First-principles data

| Compound | Symmetry | Functional | Remark | Mixing energy relative to CdHgO2 and CdZnO2 in the R-3m structure [meV atom⁻¹] |
|---|---|---|---|---|
| Cd3ZnHg2O6 | C2/m, #12 | RPA@r2SCAN | doubtful: the cell and its end members may not have kept one structure | 58.75 |